Simulation summary

compound; space group; system; functional; remark; result; measured
NbCrCN; P3m1; (11-20) in-plane biaxial strain of +1%; WC; -; DOS near EF (about ±0.2 eV) 0.220 states/eV per atom; -
Ga2Ge2Te5; P-3m1; with the lattice vectors of Sc2Ge2Te5; DFT (LDA); -; DOS near EF (about ±0.2 eV) 0.450 states/eV per atom; -
AuGaH4; Cmmm; -; revPBE; -; DOS near EF (about ±0.2 eV) 0.008 states/eV per atom; -
TaMoSe4; P-6m2; -; PBE+D3(BJ); -; "DOS near EF (about ±0.2 eV) 0.439 states/eV per atom; unscreened plasma energy averaged over polarisation directions 2.007 eV; in-plane Drude plasma frequency 2.400 eV; Drude ħω_p (c-axis component) 0.750 eV; directionally averaged resistivity–mean free path product 31.83 10⁻¹⁶ Ω m²; ab-plane ρ × λ 22.16 10⁻¹⁶ Ω m²"; -
WSnSe4; P-6m2; (0001) in-plane biaxial strain of -2.4%; DFT-PBE; -; DOS near EF (about ±0.2 eV) 0.430 states/eV per atom; -
PtCo3Ge2Si2; Pm; pressure: 12 GPa; DFT (LDA); doubtful: the average over energy may be far from the value at the Fermi level itself, and can even change the other way; DOS near EF (about ±0.2 eV) 0.361 states/eV per atom; -
NiCu2Al; P2/m; (001) in-plane biaxial strain of -1%; optB86b-vdW; -; "DOS near EF (about ±0.2 eV) 0.433 states/eV per atom; average band velocity magnitude at EF 5.551 10⁵ m/s"; -
CsPb4As3; P4/mmm; with the lattice vectors of CsHg4As3; DFT-r2SCAN; -; DOS near EF (about ±0.2 eV) 0.669 states/eV per atom; -
CuO (cupric oxide); -; nanosheet, with the lattice vectors of SnO; DFT (LDA); -; DOS near EF (about ±0.2 eV) 0.434 states/eV per atom; -
MoReSe3S; -; nanosheet; DFT-PBEsol; -; DOS near EF (about ±0.2 eV) 0.452 states/eV per atom; -
CoRu2Si6; Immm; on the lattice of CoNi2Si6; DFT-PBEsol; -; DOS near EF (about ±0.2 eV) 0.316 states/eV per atom; -
SnPtSe4; P-3m1; -0.5% biaxial strain in the (0001) plane; DFT-r2SCAN; -; DOS near EF (about ±0.2 eV) 0.102 states/eV per atom; -
L10 NiFe; -; (001) in-plane biaxial strain of -1.5%; DFT-PBE; -; "DOS near EF (about ±0.2 eV) 0.620 states/eV per atom; average band velocity magnitude at EF 4.593 10⁵ m/s; spin polarisation near the Fermi level -21.61 %; largest local magnetic moment (spin contribution) 2.465 μB"; unstrained Fe0.5Ni0.5 (alloy, Fm-3m): ordered moment 2.6 μB (for Fe, neutron diffraction and magnetometry)
Au2CuIn; P4/mmm; -; DFT-PBEsol; -; "DOS near EF (about ±0.2 eV) 0.304 states/eV per atom; average band velocity magnitude at EF 11.34 10⁵ m/s"; -
Fe2SSe; P4/nmm; -1.5% biaxial strain in the (001) plane; r²SCAN+rVV10; doubtful; DOS near EF (about ±0.2 eV) 0.651 states/eV per atom; -
HfVN2; P-6m2; on the lattice of HfTaN2; DFT-r2SCAN; -; "DOS near EF (about ±0.2 eV) 0.474 states/eV per atom; average band velocity magnitude at EF 2.929 10⁵ m/s"; -